DFT results

monoclinic ordered Ge0.5Sn0.5O2(001) (P2_1/c, no. 14), d_slab = 7.7 Å by DFT (r2SCAN) -> specific surface energy 1.6 J m-2
RhCo4 (I4/m), (110) surface, 11.9 Å film by RPBE (remark: doubtful: it includes the strain energy of another functional's geometry) -> specific surface energy 2.5 J m-2
cubic AlPdLi2(110) (F-43m, no. 216), d_slab = 6.5 Å by DFT-PBE -> specific surface energy 1.0 J m-2
zinc-blende GaSb (F-43m), (110) surface, 10.8 Å film by SCAN (remark: doubtful: it includes the strain energy of another functional's geometry) -> specific surface energy 0.6 J m-2
orthorhombic Zn2BeS2Se(010) (Imm2, no. 44), d_slab = 11.1 Å by MACE-MPA-0 (machine-learned potential) -> specific surface energy 0.4 J m-2
Al(111), d_slab = 4.7 Å by DFT-PBE -> specific surface energy 0.8 J m-2 [observed: Al (fcc, Fm-3m): mean surface energy 1.169 J/m² (polycrystal, ultrasonic measurement)]
θ-CuAl2(101) (I4/mcm, no. 140), d_slab = 9.4 Å by MACE-MPA-0 (machine-learned potential) -> specific surface energy 1.0 J m-2
monoclinic Zn2SO(010) (Cm, no. 8), d_slab = 15.6 Å by DFT-PBEsol -> specific surface energy 0.5 J m-2
rhombohedral ordered In0.5Al0.5P0.5As0.5(11-20) (R3m, no. 160), d_slab = 10.3 Å by DFT (r2SCAN) (remark: doubtful: it includes the strain energy of another functional's geometry) -> specific surface energy 0.7 J m-2
tetragonal RuNi(110) (P4/mmm, no. 123), d_slab = 10.9 Å by DFT (r2SCAN) -> specific surface energy 2.8 J m-2
CsTaTe3 (P63/mmc), (10-10) surface, 20.7 Å film by DFT-PBEsol -> specific surface energy 0.1 J m-2
corundum-type In2O3(0001) (R-3c, no. 167), d_slab = 7.4 Å by DFT (r2SCAN) -> specific surface energy 1.3 J m-2
B4N3P (Cm), (010) surface, 6.8 Å film by MS2 (remark: doubtful: it includes the strain energy of another functional's geometry) -> specific surface energy 0.5 J m-2
rhombohedral SnCdP2(11-20) (R3m, no. 160), d_slab = 4.2 Å by DFT-PBEsol -> specific surface energy 0.5 J m-2
EuGe2-type CaSi2(11-20) (P-3m1, no. 164), d_slab = 7.8 Å by PET-MAD-S 1.6 (machine-learned potential) -> specific surface energy 0.8 J m-2
rhombohedral IrAl(11-20) (R-3m, no. 166), d_slab = 5.6 Å by DFT-PBE (remark: doubtful: it includes the strain energy of another functional's geometry) -> specific surface energy 2.0 J m-2
trigonal Si3CGe2(11-20) (P3m1, no. 156), d_slab = 3.6 Å by DFT-PBE -> specific surface energy 0.5 J m-2
D0a AlCu3(100), d_slab = 6.3 Å by DFT (LDA) (remark: doubtful: it includes the strain energy of another functional's geometry) -> specific surface energy 1.7 J m-2
WGeSi (Cmcm), (100) surface, 6.9 Å film by DFT-PBEsol -> specific surface energy 2.2 J m-2
cubic AgMg2Li(110) (Fm-3m, no. 225), d_slab = 11.8 Å by WC (remark: doubtful: it includes the strain energy of another functional's geometry) -> specific surface energy 0.9 J m-2
monoclinic NiPtGeSi(010) (P2_1/m, no. 11), d_slab = 3.5 Å by r2SCAN+rVV10 -> specific surface energy 1.4 J m-2
RuB2 (Pmmn), (100) surface, 5.7 Å film by optB88-vdW (remark: doubtful: it includes the strain energy of another functional's geometry) -> specific surface energy 2.7 J m-2
TiN(001), d_slab = 12.7 Å by DFT (r2SCAN) (remark: doubtful: it includes the strain energy of another functional's geometry) -> specific surface energy 1.5 J m-2
rhombohedral ordered In0.6Al0.4As(11-20) (R3m, no. 160), d_slab = 6.3 Å by r2SCAN+rVV10 (remark: doubtful: it includes the strain energy of another functional's geometry) -> specific surface energy 0.8 J m-2